Simulation summary

DFT-r2SCAN predicts that Fe5PtPdNi (Amm2) (-0.5% biaxial strain in the (001) plane) has a density of states within about 0.2 eV of the Fermi energy of 0.696 states/eV per atom, a spin polarisation in the vicinity of the Fermi level of -62.54 % and a largest atomic spin magnetic moment of 2.989 μB.
DFT-PBEsol predicts that MnFePt6Ni (Fmm2) has a calculated E_g of 0.00 eV.